First-principles data

Compound; Case; Functional; Remark; Result
the aqueous cleavage of the Zr-O bond of Zr(OH)2F-OZr(OH)3 (a cluster model of ZrO2) by H2O2 (keeping its O-O bond); 3 further explicit waters, etchant at 1 mol/L, a path on which the metal first binds the new group; ωB97M-V/C-PCM//B3LYP-D4; "this method missed its lab check; the metal has fewer neighbors than in many solids, so may react far more easily than its film; the metal may hold too few waters; ωB97M-V's barriers on metals are below measured ones; forms with a further bridge, which can be much lower, were left out"; "overall free-energy barrier ΔG‡ (25 °C, largest climb from the reactants or any earlier minimum) 61.6 kJ/mol; base-10 logarithm of the per-bond Eyring rate in s⁻¹ at 25 °C and an etchant concentration of 1 mol L⁻¹ 2.0"
aqueous cleavage of the Si-O bond of Si(NH2)(OH)2-OSiH3 (a cluster model of silicon oxynitride) by HO2⁻ (keeping its O-O bond); 3 further explicit waters, etchant at 1 mol/L, associative path; LC-ωPBE-D3(BJ)/SMD//B3LYP-D4; this method missed its lab check; "overall free-energy barrier ΔG‡ (25 °C, largest climb from the reactants or any earlier minimum) 45.4 kJ/mol; base-10 logarithm of the per-bond Eyring rate in s⁻¹ at 25 °C and an etchant concentration of 1 mol L⁻¹ 4.8"
the aqueous cleavage of the Si-N bond of SiF3-N(CH3)SiH3 (a cluster model of SiCN) by OH⁻; 3 further explicit waters, etchant at 1 mol/L, an alternative to the lowest path found, associative path; ωB97M-V/C-PCM//B3LYP-D4; "this method missed its lab check; ωB97M-V's Si-N barriers are far below those from measured etch rates"; overall free-energy barrier ΔG‡ (25 °C, largest climb from the reactants or any earlier minimum) 49.2 kJ/mol
hydrolytic Si–O bond scission by water alone in aqueous Si(OH)3-OAl(OH)2(H2O) (a molecular model of aluminum silicate); 3 further explicit waters, in pure water, associative path; ωB97M-V/C-PCM//B3LYP-D4; "this method missed its lab check; the metal has fewer neighbors than in many solids, so may react far more easily than its film; the metal may hold too few waters; forms with a further bridge, which can be much lower, were left out"; "overall free-energy barrier ΔG‡ (25 °C, largest climb from the reactants or any earlier minimum) 76.5 kJ/mol; base-10 logarithm of the per-bond Eyring rate (s⁻¹) in neat water at 25 °C -0.6"
the aqueous cleavage of the Ge-Ge bond of GeH(OH)2-GeH3 (a cluster model of germanium) by acid hydrolysis with H3O⁺; 3 further explicit waters, etchant at 1 mol/L, an alternative to the lowest path found, associative path; PBE0-D3(BJ)/SMD//B3LYP-D4; "this method missed its lab check; probably too high, as the hydronium must stay beside the bond; ωB97M-V's barriers for Ge and SiGe are far above those from measured etch rates"; overall free-energy barrier ΔG‡ (25 °C, largest climb from the reactants or any earlier minimum) 187.6 kJ/mol
rupture of the Si-N bond of Si(NHSiH3)2(OH)-NHSiH3 (cluster model of silicon nitride) by CH3COOH in aqueous solution; 3 further explicit waters, etchant at 1 mol/L, an alternative to the lowest path found, associative path; r2SCAN-D4/SMD//B3LYP-D4; "this method missed its lab check; ωB97M-V's Si-N barriers are far below those from measured etch rates"; overall free-energy barrier ΔG‡ (25 °C, largest climb from the reactants or any earlier minimum) 55.5 kJ/mol
nucleophilic cleavage of the Si–Br bond in Si(SiH3)3–Br (a cluster model for Si following a halogen etch) by the F⁻ anion in aqueous media; 2 further explicit waters, etchant at 1 mol/L, associative path; LC-ωPBE-D3(BJ)/SMD//B3LYP-D4; "this method missed its lab check; rough, as its top isn't a saddle"; "overall free-energy barrier ΔG‡ (25 °C, largest climb from the reactants or any earlier minimum) 32.0 kJ/mol; base-10 logarithm of the per-bond Eyring rate in s⁻¹ at 25 °C and an etchant concentration of 1 mol L⁻¹ 7.2"
the aqueous cleavage of the Si-Si bond of SiH3-SiH3 (a cluster model of silicon) by NH2O⁻; 3 further explicit waters, etchant at 1 mol/L, associative path; DLPNO-CCSD(T)/CBS//B3LYP-D4 plus ωB97M-V/SMD solvation; this method missed its lab check; "overall free-energy barrier ΔG‡ (25 °C, largest climb from the reactants or any earlier minimum) 49.1 kJ/mol; base-10 logarithm of the per-bond Eyring rate in s⁻¹ at 25 °C and an etchant concentration of 1 mol L⁻¹ 4.2"
aqueous cleavage of the Si-H bond of Si(OSiH3)(SiH3)2-H (a cluster model of silicon's native oxide) by HF with H3O⁺; 3 further explicit waters, etchant at 1 mol/L, its parts already together, associative path; LC-ωPBE-D3(BJ)/SMD//B3LYP-D4; this method missed its lab check; "overall free-energy barrier ΔG‡ (25 °C, largest climb from the reactants or any earlier minimum) 89.9 kJ/mol; log₁₀(k_TST/s⁻¹) per bond (25 °C, [preassociated etchant] = 1 M) -3.0"
aqueous Ge-O scission with HF as the etching species (Ge(SiH3)3-OH cluster for SiGe); 3 further explicit waters, etchant at 1 mol/L, direct path with no adduct; PBE0-D3(BJ)/SMD//B3LYP-D4; this method missed its lab check; "overall free-energy barrier ΔG‡ (25 °C, largest climb from the reactants or any earlier minimum) 68.5 kJ/mol; base-10 logarithm of the per-bond Eyring rate in s⁻¹ at 25 °C and an etchant concentration of 1 mol L⁻¹ 0.8"
the aqueous cleavage of the Sn-N bond of Sn(OH)3-NHSn(OH)3 (a cluster model of the oxidised surface of a nitride of Sn) by OH⁻; 3 further explicit waters, etchant at 1 mol/L, hydrolysis; r2SCAN-D4/SMD//B3LYP-D4; "this method missed its lab check; the metal has fewer neighbors than in many solids, so may react far more easily than its film; the metal may hold too few waters; ωB97M-V's barriers on metals are below measured ones; forms with a further bridge, which can be much lower, were left out"; "overall free-energy barrier ΔG‡ (25 °C, largest climb from the reactants or any earlier minimum) 64.8 kJ/mol; base-10 logarithm of the per-bond Eyring rate in s⁻¹ at 25 °C and an etchant concentration of 1 mol L⁻¹ 1.4"
aqueous cleavage of the Si-O bond of Si(CH3)2-O in the ring Si(CH3)2O(SiH2O) (a cluster model of a low-k organosilicate) by HF with H3O⁺; 3 further explicit waters, etchant at 1 mol/L, its parts already together, an alternative to the lowest path found, direct path with no adduct; ωB97M-V/SMD//B3LYP-D4; this method missed its lab check; overall free-energy barrier ΔG‡ (25 °C, largest climb from the reactants or any earlier minimum) 41.1 kJ/mol
low-k OSG Si-O scission by HF with H3PO4 (aqueous, cluster model Si(OSiH3)(CH3)2-OSiH3); 3 further explicit waters, etchant at 1 mol/L, its parts already together, an alternative to the lowest path found, direct path with no adduct; LC-ωPBE-D3(BJ)/SMD//B3LYP-D4; this method missed its lab check; overall free-energy barrier ΔG‡ (25 °C, largest climb from the reactants or any earlier minimum) 86.9 kJ/mol
aqueous scission of the Si-Si bond in SiH(OH)-Si by HF together with H3O⁺ on the edge of a 10-atom silicon cage terminated with H, a cluster model of Si (100); 3 further explicit waters, etchant at 1 mol/L, its parts already together, an alternative to the lowest path found, associative path; PBE0-D3(BJ)/SMD//B3LYP-D4; this method missed its lab check; overall free-energy barrier ΔG‡ (25 °C, largest climb from the reactants or any earlier minimum) 107.9 kJ/mol
aqueous cleavage of the Si-O bond of Si(OH)F2-OH by F⁻ with NH4⁺; 3 further explicit waters, etchant at 1 mol/L, its parts already together, an alternative to the lowest path found, associative path; PBE0-D3(BJ)/SMD//B3LYP-D4; this method missed its lab check; overall free-energy barrier ΔG‡ (25 °C, largest climb from the reactants or any earlier minimum) 60.7 kJ/mol
aqueous cleavage of the Si-O bond of Si(OH)3-OC(O)CH3 (a cluster model of deposited SiO2) by acid hydrolysis with H3O⁺; 3 further explicit waters, etchant at 1 mol/L, associative path; ωB97M-V/SMD//B3LYP-D4; "this method missed its lab check; probably too high, as the hydronium must stay beside the bond"; "overall free-energy barrier ΔG‡ (25 °C, largest climb from the reactants or any earlier minimum) 59.9 kJ/mol; base-10 logarithm of the per-bond Eyring rate in s⁻¹ at 25 °C and an etchant concentration of 1 mol L⁻¹ 2.3; per-bond log_10(k_TST/L mol⁻¹ s⁻¹) at 25 °C in the dilute limit 2.3"
attack of H3PO4 on SiF3-OTi(OH)3 (a cluster representing titanium silicate) that breaks the Si–O bond in water; 3 further explicit waters, etchant at 1 mol/L, associative path; ωB97M-V/SMD//B3LYP-D4; "this method missed its lab check; the vibrations don't confirm a saddle; the metal has fewer neighbors than in many solids, so may react far more easily than its film; the metal may hold too few waters; forms with a further bridge, which can be much lower, were left out"; "overall free-energy barrier ΔG‡ (25 °C, largest climb from the reactants or any earlier minimum) 47.5 kJ/mol; base-10 logarithm of the per-bond Eyring rate in s⁻¹ at 25 °C and an etchant concentration of 1 mol L⁻¹ 4.5"
rupture of the silicon–oxygen bond of the low-k organosilicate model compound Si(CH3)(OH)2-OSi(OH)3 by the H2F3⁻ anion in an aqueous medium; 3 further explicit waters, etchant at 1 mol/L, associative path; LC-ωPBE-D3(BJ)/SMD//B3LYP-D4; this method missed its lab check; "overall free-energy barrier ΔG‡ (25 °C, largest climb from the reactants or any earlier minimum) 67.1 kJ/mol; base-10 logarithm of the per-bond Eyring rate in s⁻¹ at 25 °C and an etchant concentration of 1 mol L⁻¹ 1.0"
the aqueous cleavage of the Si-N bond of Si(NH2)2(OH)-NHSiH3 (a cluster model of silicon nitride) by HF; 6 further explicit waters, etchant at 1 mol/L, associative path; ωB97M-V/C-PCM//B3LYP-D4; "this method missed its lab check; probably overstates the barrier, as another protonated group would leave first; ωB97M-V's Si-N barriers are far below those from measured etch rates"; "overall free-energy barrier ΔG‡ (25 °C, largest climb from the reactants or any earlier minimum) 38.2 kJ/mol; base-10 logarithm of the per-bond Eyring rate in s⁻¹ at 25 °C and an etchant concentration of 1 mol L⁻¹ 6.1"
oxidation of the Cd–Te bond in the CdTe cluster model Cd(OH)(H2O)2-TeH by Br2 in aqueous solution; 3 further explicit waters, etchant at 1 mol/L, an alternative to the lowest path found, multistep oxidation; PBE0-D3(BJ)/SMD//B3LYP-D4; "this method missed its lab check; rough, as a constrained structure stands in for a saddle; the vibrations don't confirm a saddle; the metal has fewer neighbors than in many solids, so may react far more easily than its film; the metal may hold too few waters; ωB97M-V's barriers on metals are below measured ones"; overall free-energy barrier ΔG‡ (25 °C, largest climb from the reactants or any earlier minimum) 15.7 kJ/mol
Si-O bond-breaking step in wet etching of SiO2 (modeled by the Si(OSiH3)(OH)2-OSiH3 cluster) by liquid water; 6 further explicit waters, in pure water, associative path; r2SCAN-D4/SMD//B3LYP-D4; this method missed its lab check; "overall free-energy barrier ΔG‡ (25 °C, largest climb from the reactants or any earlier minimum) 66.5 kJ/mol; base-10 logarithm of the per-bond Eyring rate (s⁻¹) in neat water at 25 °C 1.1"
Si–Ge bond cleavage in Si(OH)3-Ge(SiH3)3 (a cluster model of SiGe) by HF2⁻ in aqueous solution; 3 further explicit waters, etchant at 1 mol/L, associative path; ωB97M-V/SMD//B3LYP-D4; "this method missed its lab check; ωB97M-V's barriers for Ge and SiGe are far above those from measured etch rates"; "overall free-energy barrier ΔG‡ (25 °C, largest climb from the reactants or any earlier minimum) 47.6 kJ/mol; base-10 logarithm of the per-bond Eyring rate in s⁻¹ at 25 °C and an etchant concentration of 1 mol L⁻¹ 4.5; per-bond log_10(k_TST/L mol⁻¹ s⁻¹) at 25 °C in the dilute limit 4.5"
wet-etch reaction in which aqueous HF2⁻ breaks the Si-Si bond of silicon modeled as a Si(SiH3)F2-SiH3 cluster; 4 further explicit waters, etchant at 1 mol/L, associative path; PBE0-D3(BJ)/SMD//B3LYP-D4; this method missed its lab check; "overall free-energy barrier ΔG‡ (25 °C, largest climb from the reactants or any earlier minimum) 58.8 kJ/mol; base-10 logarithm of the per-bond Eyring rate in s⁻¹ at 25 °C and an etchant concentration of 1 mol L⁻¹ 2.5"
Si–N bond cleavage in Si(CH3)2(NH2)-NHSiH3 (a cluster model of SiCN) by H2F3⁻ in aqueous solution; 3 further explicit waters, etchant at 1 mol/L, an alternative to the lowest path found, associative path; LC-ωPBE-D3(BJ)/SMD//B3LYP-D4; "this method missed its lab check; ωB97M-V's Si-N barriers are far below those from measured etch rates"; overall free-energy barrier ΔG‡ (25 °C, largest climb from the reactants or any earlier minimum) 52.1 kJ/mol
oxidation of the Ge–Ge bond in the germanium cluster model Ge(GeH3)(OH)F–GeH3 by HO2⁻ in aqueous solution; 3 further explicit waters, etchant at 1 mol/L, multistep oxidation; ωB97M-V/C-PCM//B3LYP-D4; "this method missed its lab check; probably too high, as this functional overestimates saddles with a long O-O bond; ωB97M-V's barriers for Ge and SiGe are far above those from measured etch rates"; "overall free-energy barrier ΔG‡ (25 °C, largest climb from the reactants or any earlier minimum) 81.4 kJ/mol; base-10 logarithm of the per-bond Eyring rate in s⁻¹ at 25 °C and an etchant concentration of 1 mol L⁻¹ -1.5"
aqueous Cd-Se scission with HF as the etching species (Cd(OH)(H2O)2-SeH cluster for CdSe); 3 further explicit waters, etchant at 1 mol/L, a path on which the metal first binds the new group; ωB97M-V/SMD//B3LYP-D4; "this method missed its lab check; the metal has fewer neighbors than in many solids, so may react far more easily than its film; the metal may hold too few waters; ωB97M-V's barriers on metals are below measured ones"; "overall free-energy barrier ΔG‡ (25 °C, largest climb from the reactants or any earlier minimum) 60.4 kJ/mol; base-10 logarithm of the per-bond Eyring rate in s⁻¹ at 25 °C and an etchant concentration of 1 mol L⁻¹ 2.2"
the aqueous cleavage of the Si-Si bond of SiF3-SiH3 (a cluster model of silicon) by HF2⁻ with NH4⁺; 3 further explicit waters, etchant at 1 mol/L, its parts already together, associative path; ωB97M-V/SMD//B3LYP-D4; this method missed its lab check; "overall free-energy barrier ΔG‡ (25 °C, largest climb from the reactants or any earlier minimum) 58.0 kJ/mol; log₁₀(k_TST/s⁻¹) per bond (25 °C, [preassociated etchant] = 1 M) 2.6"
the aqueous cleavage of the Si-O bond of SiH(GeH3)2-OH (a cluster model of SiGe) by acid hydrolysis with H3O⁺; 3 further explicit waters, etchant at 1 mol/L, associative path; r2SCAN-D4/SMD//B3LYP-D4; "this method missed its lab check; probably too high, as the hydronium must stay beside the bond"; "overall free-energy barrier ΔG‡ (25 °C, largest climb from the reactants or any earlier minimum) 55.7 kJ/mol; base-10 logarithm of the per-bond Eyring rate in s⁻¹ at 25 °C and an etchant concentration of 1 mol L⁻¹ 3.0"
the aqueous cleavage of the Si-O bond of Si(OSiH3)(CH3)2-OSiH3 (a cluster model of a low-k organosilicate) by H2F3⁻; 3 further explicit waters, etchant at 1 mol/L, an alternative to the lowest path found, associative path; LC-ωPBE-D3(BJ)/SMD//B3LYP-D4; this method missed its lab check; overall free-energy barrier ΔG‡ (25 °C, largest climb from the reactants or any earlier minimum) 84.4 kJ/mol
the aqueous cleavage of the Si-Si bond of SiH(SiH3)2-SiH3 (a cluster model of silicon) by HF2⁻; 4 further explicit waters, etchant at 1 mol/L, associative path; ωB97M-V/C-PCM//B3LYP-D4; this method missed its lab check; "overall free-energy barrier ΔG‡ (25 °C, largest climb from the reactants or any earlier minimum) 122.8 kJ/mol; base-10 logarithm of the per-bond Eyring rate in s⁻¹ at 25 °C and an etchant concentration of 1 mol L⁻¹ -8.7"
Si-O bond-breaking reaction between the SiON model cluster Si(OH)3-OSi(NH2)3 and water in aqueous solution; 3 further explicit waters, in pure water, an alternative to the lowest path found, associative path; ωB97M-V/SMD//B3LYP-D4; this method missed its lab check; overall free-energy barrier ΔG‡ (25 °C, largest climb from the reactants or any earlier minimum) 81.2 kJ/mol
F⁻-induced rupture of the Si–Si bond in the model silicon cluster SiH(SiH3)(OH)-SiH3 in water with NH4⁺ present; 3 further explicit waters, etchant at 1 mol/L, its parts already together, associative path; PBE0-D3(BJ)/SMD//B3LYP-D4; this method missed its lab check; "overall free-energy barrier ΔG‡ (25 °C, largest climb from the reactants or any earlier minimum) 62.2 kJ/mol; log₁₀(k_TST/s⁻¹) per bond (25 °C, [preassociated etchant] = 1 M) 1.9"